r2SCAN+rVV10 gives an inhibitor layer of methoxytrimethylsilane (bound by SiMe3(OMe) → SiC4H11O* + ½ H2) on clean (110) facet of Mo (1.54 nm² supercell, coverage of 0.7 molecules/nm²) a work function of 3.96 eV.
rev-vdW-DF2 gives single Re atom on unsupported 1H-phase TaS2 monolayer with one Ta atom removed (landing site, 47 atoms in the sheet supercell) a φ on the metal-atom side of 5.78 eV.
rev-vdW-DF2 predicts that an adlayer of NO on Ni/Si-terminated NiSi(111) (1.16 nm² cell) has a work function Φ at 0.9 nm⁻² of 5.04 eV and a mean net charge per adsorbate from Bader analysis, coverage 0.9 per nm² of -2.23 e.
RPBE on rescaled r2SCAN geometries gives a self-supporting film (orientation (110), thickness 2.92 nm) of W (Im-3m) (13 ML thick) (remark: this method missed its lab check on elements' work functions) a work function of 4.66 eV.
r2SCAN+rVV10 predicts that pseudomorphic Re on Ag(100) (1 monolayer) has a work function of 5.30 eV, a shortest adlayer–Ag(substrate) interatomic distance, first adlayer of 2.84 angstrom, a QTAIM (Bader) charge per atom of the first layer of 0.06 e, a top-layer spin magnetic moment per atom (Hirshfeld, absolute value) of 0.87 μ_B and a d-band center (ε_d) of the topmost layer relative to E_F of -0.64 eV.
r2SCAN+rVV10 gives a full inhibitor layer of iodoethane (bound by EtI → C2H4* + I* + ½ H2) on clean (0001) facet of Ru (1.57 nm² supercell, coverage of 2.5 molecules/nm²) (remark: the first product reacted further) a work function of 3.94 eV.
rev-vdW-DF2 gives N(CH3)2/NbSi2(10-12) adlayer system with Si termination (periodic surface cell of 1.53 square nanometres) (remark: the surface itself rearranges; a forced packing, past saturation) a work function Φ at 6.5 nm⁻² of 2.85 eV, a mean net charge per adsorbate from Bader analysis, coverage 6.5 per nm² of -0.79 e, a work function Φ at 7.2 nm⁻² of 2.91 eV and a mean net charge per adsorbate from Bader analysis, coverage 7.2 per nm² of -0.77 e.
r²SCAN predicts that a suspended 0.75 nm diameter [110]-oriented nanowire of TiN (Fm-3m) (14 atoms/cell, cell formula Ti7N7) (remark: this method missed its lab check on elements' work functions; magnetic here, unlike the bulk, perhaps spuriously) has a work function of 3.89 eV.